Compound, Space group, Case, Functional, Result
Cs₂SnBr₃F₃, P2₁3, -, DFT-r2SCAN, volume per atom 31.3 Å³/atom
Sb2TeO8, P21/c, -, DFT-HSE06, calculated bandgap 2.44 eV
(150) Ta₃B₄ surface, Immm, -, DFT-r2SCAN, work function 4.59 eV
CsAuP, Cmce, -, r2SCAN+rVV10, magnetic moment 0.00 μB/atom
Sc₂SeS, P6₃/mmc, spin-orbit: if heavy, DFT-r2SCAN, "r2SCAN electron-phonon resistivity at 300 K in the lowest-resistivity direction, including any SOC correction 33.63 μΩ cm; maximum-to-minimum directional resistivity ratio from r2SCAN with any spin-orbit coupling correction 2.89; Ziman resistivity ρe-ph at T = 77 K (r²SCAN plus SOC correction, if any) 5.10 μΩ cm; phonon-limited TCR at 300 K (r2SCAN, including any SOC correction) 0.380 % per K; τ_Drude (300 K, r2SCAN, SOC-corrected where applicable) 16.9 fs; plasma frequency (r2SCAN, with any SOC correction) 2.59 eV"
Ta2WAu3, P4/mmm, -, DFT-r2SCAN, mass density 18.27 g/cm^3; energy relative to competing phases 48 meV atom⁻¹; cohesive energy per atom 5.77 eV per atom; DOS at the Fermi level 0.68 per eV per atom
Sb₂TeSe₂, P3̄m1, "temperature: 600, bands: hse06, carriers: holes, doping: 19", r2SCAN's bands fitted to HSE06's (with spin-orbit coupling), "band-gap energy of the bands employed, from HSE06 with spin-orbit coupling (SOC) 0.66 eV"
Zr3GeC, Cmcm, -, DFT-r2SCAN, magnetic moment 0.00 μB/atom